We ran DD-PBE0 on HSE06 geometries on the O–vacancy complex (O_N–V_N) in c-BN (q = +1, S = 1/2, approximate Cs symmetry) (remark: this charge is never the stable one) and found that its total spin-up minus spin-down population of the B atoms is 0.82 electrons, its total spin-up minus spin-down population of the N atoms is 0.14 electrons and its total spin-up minus spin-down population of the O atoms is 0.03 electrons.
When the B–vacancy complex (B_C–V_C) in 3C-SiC (space group F-43m, no. 216) (3C stacking, Q = 0 e, electron spin 1/2, symmetry ≈ Cs) is calculated with HSE, the total spin-up minus spin-down population of the B atoms is 0.00 electrons, the total spin-up minus spin-down population of the C atoms is 0.31 electrons and the total spin-up minus spin-down population of the Si atoms is 0.69 electrons.